DFT results

Formula & Space group & Functional & Energy of formation [eV per atom] \\
\hline
Lu1 O4 Ta1 & P2$_{1}$/c & PBE & -3.21 \\
Ge1 N8 Si5 & Pm & PBE & -0.87 \\